compound  system  method  remark  result
non-crystalline Ga-Zn oxide of metal composition Ga:Zn = 1:2  O vacancy (charge +1; the missing O was bonded to 1 Ga and 2 Zn; nearest metals Zn at 1.7 Å, Ga at 1.9 Å, Zn at 2.5 Å, Zn at 3.4 Å and Zn at 3.4 Å)  LAK on r2SCAN geometries  not checked against measurements; a learned potential made the glass; this form is never the stable one in HSE06  rms EPR linewidth ΔB_rms (whole pattern, In, Ga and H hyperfine structure) 19.9 mT; RMS field spread σ_B of the whole In, Ga and H EPR hyperfine pattern about its center of gravity (largest single-nucleus contribution excluded) 0.2 mT; participation ratio (PR) of the spin density as a fraction of a roughly 160-atom cell 0.055
amorphous mixed oxide of indium, gallium and zinc in the atomic proportions 4:1:1  O vacancy holding one H (charge 0; as H on metal; the missing O was bonded to 1 In and 2 Ga; nearest metals In at 1.9 Å, Zn at 2.0 Å, In at 2.4 Å, In at 2.5 Å and Ga at 3.4 Å)  HSE06 on r2SCAN geometries  not checked against measurements; a learned potential made the glass; the structure isn't a minimum in HSE06; this form is never the stable one in HSE06  rms EPR linewidth ΔB_rms (whole pattern, In, Ga and H hyperfine structure) 380.3 mT; RMS field spread σ_B of the whole In, Ga and H EPR hyperfine pattern about its center of gravity (largest single-nucleus contribution excluded) 5.9 mT; participation ratio (PR) of the spin density as a fraction of a roughly 170-atom cell 0.036
amorphous mixed oxide of indium, gallium and zinc in the atomic proportions 1:3:6  O vacancy (charge +1; the missing O was bonded to 1 Ga and 2 Zn; nearest metals Zn at 1.7 Å, Ga at 1.7 Å, Zn at 2.3 Å, Zn at 2.6 Å and Ga at 3.3 Å)  r2SCAN  not checked against measurements; a learned potential made the glass; this form is never the stable one in HSE06  rms EPR linewidth ΔB_rms (whole pattern, In, Ga and H hyperfine structure) 58.7 mT; RMS field spread σ_B of the whole In, Ga and H EPR hyperfine pattern about its center of gravity (largest single-nucleus contribution excluded) 3.5 mT; participation ratio (PR) of the spin density as a fraction of a roughly 150-atom cell 0.054
low-density a-InGaZnO4 (ρ = 5.53 g/cm³)  interstitial H (charge 0; as H on metal; nearest metals Zn at 1.8 Å, Zn at 1.8 Å, Zn at 2.5 Å, Zn at 2.6 Å and Ga at 2.8 Å)  LAK on r2SCAN geometries  not checked against measurements; a learned potential made the glass; the structure isn't a minimum in HSE06; this form is never the stable one in HSE06  rms EPR linewidth ΔB_rms (whole pattern, In, Ga and H hyperfine structure) 13.2 mT; RMS field spread σ_B of the whole In, Ga and H EPR hyperfine pattern about its center of gravity (largest single-nucleus contribution excluded) 2.6 mT; participation ratio (PR) of the spin density as a fraction of a roughly 170-atom cell 0.056
non-crystalline Ga-Zn oxide of metal composition Ga:Zn = 1:5  interstitial H (charge 0; as H on metal; nearest metals Zn at 1.8 Å, Zn at 1.8 Å, Zn at 2.7 Å, Zn at 2.9 Å and Zn at 2.9 Å)  LAK on r2SCAN geometries  not checked against measurements; a learned potential made the glass; this form is never the stable one in HSE06  rms EPR linewidth ΔB_rms (whole pattern, In, Ga and H hyperfine structure) 11.6 mT; RMS field spread σ_B of the whole In, Ga and H EPR hyperfine pattern about its center of gravity (largest single-nucleus contribution excluded) 0.5 mT; participation ratio (PR) of the spin density as a fraction of a roughly 150-atom cell 0.067
amorphous In-Ga-Zn oxide (In:Ga:Zn = 1:1:4)  O vacancy (charge +1; the missing O was bonded to 1 In and 2 Zn; nearest metals Zn at 1.8 Å, In at 1.9 Å, Zn at 1.9 Å, Zn at 2.9 Å and In at 3.0 Å)  HSE06 on r2SCAN geometries  not checked against measurements; a learned potential made the glass; this form is never the stable one in HSE06  rms EPR linewidth ΔB_rms (whole pattern, In, Ga and H hyperfine structure) 132.5 mT; RMS field spread σ_B of the whole In, Ga and H EPR hyperfine pattern about its center of gravity (largest single-nucleus contribution excluded) 2.7 mT; participation ratio (PR) of the spin density as a fraction of a roughly 160-atom cell 0.068
amorphous mixed oxide of indium, gallium and zinc in the atomic proportions 1:3:2  O vacancy holding one H (charge 0; as H on metal; the missing O was bonded to 3 Ga; nearest metals Ga at 1.7 Å, Ga at 2.0 Å, Ga at 2.1 Å, Ga at 3.4 Å and Ga at 3.6 Å)  r2SCAN  not checked against measurements; a learned potential made the glass; this form is never the stable one in HSE06  rms EPR linewidth ΔB_rms (whole pattern, In, Ga and H hyperfine structure) 77.8 mT; RMS field spread σ_B of the whole In, Ga and H EPR hyperfine pattern about its center of gravity (largest single-nucleus contribution excluded) 34.1 mT; participation ratio (PR) of the spin density as a fraction of a roughly 170-atom cell 0.043
Ga2O3 in the amorphous state  O vacancy (charge +1; the missing O was bonded to 2 Ga; nearest metals Ga at 1.7 Å, Ga at 1.9 Å, Ga at 3.0 Å, Ga at 3.5 Å and Ga at 3.6 Å)  r2SCAN  not checked against measurements; a learned potential made the glass; this form is never the stable one in HSE06  rms EPR linewidth ΔB_rms (whole pattern, In, Ga and H hyperfine structure) 117.9 mT; RMS field spread σ_B of the whole In, Ga and H EPR hyperfine pattern about its center of gravity (largest single-nucleus contribution excluded) 5.7 mT; participation ratio (PR) of the spin density as a fraction of a roughly 180-atom cell 0.025
amorphous mixed oxide of indium, gallium and zinc in the atomic proportions 2:1:3  O vacancy holding one H (charge 0; as H on metal; the missing O was bonded to 2 In, 1 Ga and 1 Zn; nearest metals In at 1.7 Å, In at 1.8 Å, Ga at 2.5 Å, Zn at 2.6 Å and Zn at 3.2 Å)  HSE06 on r2SCAN geometries  not checked against measurements; a learned potential made the glass; this form is never the stable one in HSE06  rms EPR linewidth ΔB_rms (whole pattern, In, Ga and H hyperfine structure) 282.4 mT; RMS field spread σ_B of the whole In, Ga and H EPR hyperfine pattern about its center of gravity (largest single-nucleus contribution excluded) 157.7 mT; participation ratio (PR) of the spin density as a fraction of a roughly 160-atom cell 0.051
amorphous mixed oxide of indium, gallium and zinc in the atomic proportions 3:2:1  O vacancy holding one H (charge 0; as H on metal; the missing O was bonded to 1 In, 1 Ga and 1 Zn; nearest metals Zn at 1.9 Å, Ga at 1.9 Å, In at 2.2 Å, Ga at 3.3 Å and Ga at 3.8 Å)  HSE06 on r2SCAN geometries  not checked against measurements; a learned potential made the glass; this form is never the stable one in HSE06  rms EPR linewidth ΔB_rms (whole pattern, In, Ga and H hyperfine structure) 303.8 mT; RMS field spread σ_B of the whole In, Ga and H EPR hyperfine pattern about its center of gravity (largest single-nucleus contribution excluded) 195.3 mT; participation ratio (PR) of the spin density as a fraction of a roughly 170-atom cell 0.047
non-crystalline In-Zn oxide of metal composition In:Zn = 1:1  O vacancy (charge +1; the missing O was bonded to 3 In; nearest metals In at 1.9 Å, In at 2.1 Å, In at 2.7 Å, Zn at 3.0 Å and Zn at 3.3 Å)  r2SCAN  not checked against measurements; a learned potential made the glass; this form is never the stable one in HSE06  rms EPR linewidth ΔB_rms (whole pattern, In, Ga and H hyperfine structure) 235.1 mT; RMS field spread σ_B of the whole In, Ga and H EPR hyperfine pattern about its center of gravity (largest single-nucleus contribution excluded) 124.7 mT; participation ratio (PR) of the spin density as a fraction of a roughly 160-atom cell 0.067
amorphous In-Ga oxide (In:Ga = 1:2)  O vacancy (charge +1; the missing O was bonded to 3 Ga; nearest metals Ga at 1.9 Å, Ga at 2.0 Å, Ga at 2.5 Å, In at 3.2 Å and Ga at 3.3 Å)  LAK on r2SCAN geometries  not checked against measurements; a learned potential made the glass; it may ionize in a larger cell; this form is never the stable one in HSE06  rms EPR linewidth ΔB_rms (whole pattern, In, Ga and H hyperfine structure) 116.3 mT; RMS field spread σ_B of the whole In, Ga and H EPR hyperfine pattern about its center of gravity (largest single-nucleus contribution excluded) 18.6 mT; participation ratio (PR) of the spin density as a fraction of a roughly 180-atom cell 0.030
amorphous mixed oxide of indium, gallium and zinc in the atomic proportions 1:1:2  O vacancy (charge +1; the missing O was bonded to 2 In, 1 Ga and 1 Zn; nearest metals Ga at 1.9 Å, In at 2.1 Å, Zn at 2.5 Å, In at 2.7 Å and Ga at 3.0 Å)  LAK on r2SCAN geometries  not checked against measurements; a learned potential made the glass; this form is never the stable one in HSE06  rms EPR linewidth ΔB_rms (whole pattern, In, Ga and H hyperfine structure) 84.8 mT; RMS field spread σ_B of the whole In, Ga and H EPR hyperfine pattern about its center of gravity (largest single-nucleus contribution excluded) 45.9 mT; participation ratio (PR) of the spin density as a fraction of a roughly 160-atom cell 0.073
non-crystalline Ga-Zn oxide of metal composition Ga:Zn = 1:1  O vacancy (charge +1; the missing O was bonded to 1 Ga and 2 Zn; nearest metals Zn at 1.6 Å, Zn at 2.0 Å, Ga at 2.8 Å, Ga at 3.2 Å and Ga at 3.4 Å)  r2SCAN  not checked against measurements; a learned potential made the glass; this form is never the stable one in HSE06  rms EPR linewidth ΔB_rms (whole pattern, In, Ga and H hyperfine structure) 3.9 mT; RMS field spread σ_B of the whole In, Ga and H EPR hyperfine pattern about its center of gravity (largest single-nucleus contribution excluded) 3.3 mT; participation ratio (PR) of the spin density as a fraction of a roughly 160-atom cell 0.037
non-crystalline In-Zn oxide of metal composition In:Zn = 1:3  interstitial H (charge 0; as H on metal; nearest metals Zn at 1.8 Å, Zn at 2.0 Å, In at 2.3 Å, In at 3.0 Å and Zn at 3.1 Å)  LAK on r2SCAN geometries  not checked against measurements; a learned potential made the glass; the structure isn't a minimum in HSE06; this form is never the stable one in HSE06  rms EPR linewidth ΔB_rms (whole pattern, In, Ga and H hyperfine structure) 18.9 mT; RMS field spread σ_B of the whole In, Ga and H EPR hyperfine pattern about its center of gravity (largest single-nucleus contribution excluded) 11.5 mT; participation ratio (PR) of the spin density as a fraction of a roughly 150-atom cell 0.046
non-crystalline In-Ga oxide of metal composition In:Ga = 2:1  O vacancy (charge +1; the missing O was bonded to 2 In and 1 Ga; nearest metals Ga at 1.9 Å, In at 2.0 Å, In at 2.7 Å, In at 3.3 Å and In at 3.5 Å)  r2SCAN  not checked against measurements; a learned potential made the glass; it may ionize in a larger cell; this form is never the stable one in HSE06  rms EPR linewidth ΔB_rms (whole pattern, In, Ga and H hyperfine structure) 114.4 mT; RMS field spread σ_B of the whole In, Ga and H EPR hyperfine pattern about its center of gravity (largest single-nucleus contribution excluded) 51.9 mT; participation ratio (PR) of the spin density as a fraction of a roughly 180-atom cell 0.052
non-crystalline Ga-Zn oxide of metal composition Ga:Zn = 5:1  interstitial H (charge 0; as H on metal; nearest metals Zn at 1.9 Å, Ga at 2.2 Å, Ga at 2.8 Å, Ga at 2.9 Å and Ga at 3.0 Å)  HSE06 on r2SCAN geometries  not checked against measurements; a learned potential made the glass; this form is never the stable one in HSE06  rms EPR linewidth ΔB_rms (whole pattern, In, Ga and H hyperfine structure) 21.9 mT; RMS field spread σ_B of the whole In, Ga and H EPR hyperfine pattern about its center of gravity (largest single-nucleus contribution excluded) 4.1 mT; participation ratio (PR) of the spin density as a fraction of a roughly 170-atom cell 0.022
amorphous mixed oxide of indium, gallium and zinc in the atomic proportions 5:1:6  O vacancy holding two H (charge +1; as two H on metals; the missing O was bonded to 4 Zn; nearest metals Zn at 1.8 Å, Zn at 1.9 Å, Zn at 1.9 Å, Zn at 2.1 Å and Ga at 3.5 Å)  LAK on r2SCAN geometries  not checked against measurements; a learned potential made the glass; the structure isn't a minimum in HSE06; this form is never the stable one in HSE06  rms EPR linewidth ΔB_rms (whole pattern, In, Ga and H hyperfine structure) 14.4 mT; RMS field spread σ_B of the whole In, Ga and H EPR hyperfine pattern about its center of gravity (largest single-nucleus contribution excluded) 7.6 mT; participation ratio (PR) of the spin density as a fraction of a roughly 160-atom cell 0.065
amorphous mixed oxide of indium, gallium and zinc in the atomic proportions 2:1:2  O vacancy holding one H (charge 0; as H on metal; the missing O was bonded to 1 In, 1 Ga and 1 Zn; nearest metals Ga at 1.8 Å, Zn at 1.9 Å, In at 2.7 Å, Zn at 3.0 Å and Zn at 3.3 Å)  HSE06 on r2SCAN geometries  not checked against measurements; a learned potential made the glass; it may ionize in a larger cell; this form is never the stable one in HSE06  rms EPR linewidth ΔB_rms (whole pattern, In, Ga and H hyperfine structure) 718.4 mT; RMS field spread σ_B of the whole In, Ga and H EPR hyperfine pattern about its center of gravity (largest single-nucleus contribution excluded) 22.0 mT; participation ratio (PR) of the spin density as a fraction of a roughly 160-atom cell 0.025
amorphous Ga-Zn oxide (Ga:Zn = 2:1)  O vacancy (charge +1)  r2SCAN  not checked against measurements; a learned potential made the glass; such forms are almost never the stable ones; some sites may ionize in a larger cell  site-averaged root-mean-square width of the overall ESR hyperfine envelope from In, Ga and H nuclei (24 sites) 80.8 mT; second-moment width √M_2 of the whole EPR spectrum from In, Ga and H hyperfine couplings (lowest of 24 sites) 26.0 mT; square root of the second central moment of the full In, Ga and H EPR hyperfine pattern, maximum over 24 sites 134.1 mT; site-to-site scatter (1σ, 24 sites) in the standard deviation of the entire EPR pattern arising from In, Ga and H hyperfine interactions 28.8 mT
amorphous mixed oxide of indium, gallium and zinc in the atomic proportions 2:3:1  O vacancy holding one H (charge 0; as H on metal; the missing O was bonded to 1 In, 1 Ga and 1 Zn; nearest metals In at 1.9 Å, Zn at 2.1 Å, Ga at 2.3 Å, In at 3.3 Å and In at 3.4 Å)  LAK on r2SCAN geometries  not checked against measurements; a learned potential made the glass; it may ionize in a larger cell; this form is never the stable one in HSE06  rms EPR linewidth ΔB_rms (whole pattern, In, Ga and H hyperfine structure) 149.6 mT; RMS field spread σ_B of the whole In, Ga and H EPR hyperfine pattern about its center of gravity (largest single-nucleus contribution excluded) 40.6 mT; participation ratio (PR) of the spin density as a fraction of a roughly 170-atom cell 0.024
non-crystalline In-Ga oxide of metal composition In:Ga = 3:1  O vacancy (charge +1; the missing O was bonded to 3 In; nearest metals In at 2.1 Å, In at 2.3 Å, In at 2.4 Å, In at 2.8 Å and Ga at 3.7 Å)  HSE06 on r2SCAN geometries  not checked against measurements; a learned potential made the glass; it may ionize in a larger cell; this form is never the stable one in HSE06  rms EPR linewidth ΔB_rms (whole pattern, In, Ga and H hyperfine structure) 160.7 mT; RMS field spread σ_B of the whole In, Ga and H EPR hyperfine pattern about its center of gravity (largest single-nucleus contribution excluded) 85.5 mT; participation ratio (PR) of the spin density as a fraction of a roughly 180-atom cell 0.076
non-crystalline In-Zn oxide of metal composition In:Zn = 1:5  O vacancy (charge +1; the missing O was bonded to 3 In; nearest metals In at 1.9 Å, In at 2.2 Å, In at 2.9 Å, Zn at 3.1 Å and Zn at 3.2 Å)  LAK on r2SCAN geometries  not checked against measurements; a learned potential made the glass; it may ionize in a larger cell; this form is never the stable one in HSE06  rms EPR linewidth ΔB_rms (whole pattern, In, Ga and H hyperfine structure) 213.3 mT; RMS field spread σ_B of the whole In, Ga and H EPR hyperfine pattern about its center of gravity (largest single-nucleus contribution excluded) 103.1 mT; participation ratio (PR) of the spin density as a fraction of a roughly 150-atom cell 0.071
amorphous mixed oxide of indium, gallium and zinc in the atomic proportions 10:1:1  O vacancy (charge +1; the missing O was bonded to 4 In; nearest metals In at 2.2 Å, In at 2.3 Å, In at 2.4 Å and In at 2.7 Å)  r2SCAN  not checked against measurements; a learned potential made the glass; it may ionize in a larger cell; this form is never the stable one in HSE06  rms EPR linewidth ΔB_rms (whole pattern, In, Ga and H hyperfine structure) 215.8 mT; RMS field spread σ_B of the whole In, Ga and H EPR hyperfine pattern about its center of gravity (largest single-nucleus contribution excluded) 84.7 mT; participation ratio (PR) of the spin density as a fraction of a roughly 180-atom cell 0.125
amorphous In-Zn oxide (In:Zn = 1:2)  O vacancy holding one H (charge 0; with one electron trapped on metals)  r2SCAN  not checked against measurements; a learned potential made the glass; such forms are almost never the stable ones; most sites may ionize in a larger cell  site-averaged root-mean-square width of the overall ESR hyperfine envelope from In, Ga and H nuclei (5 sites) 239.2 mT; second-moment width √M_2 of the whole EPR spectrum from In, Ga and H hyperfine couplings (lowest of 5 sites) 6.8 mT; square root of the second central moment of the full In, Ga and H EPR hyperfine pattern, maximum over 5 sites 548.3 mT; site-to-site scatter (1σ, 5 sites) in the standard deviation of the entire EPR pattern arising from In, Ga and H hyperfine interactions 198.4 mT
amorphous mixed oxide of indium, gallium and zinc in the atomic proportions 1:4:1  O vacancy holding two H (charge +1; as H2; the missing O was bonded to 3 Ga; nearest metals Ga at 1.9 Å, Ga at 2.4 Å, Ga at 2.8 Å, Ga at 3.0 Å and Ga at 3.2 Å)  r2SCAN  not checked against measurements; a learned potential made the glass; this form is never the stable one in HSE06  rms EPR linewidth ΔB_rms (whole pattern, In, Ga and H hyperfine structure) 138.1 mT; RMS field spread σ_B of the whole In, Ga and H EPR hyperfine pattern about its center of gravity (largest single-nucleus contribution excluded) 13.0 mT; participation ratio (PR) of the spin density as a fraction of a roughly 170-atom cell 0.023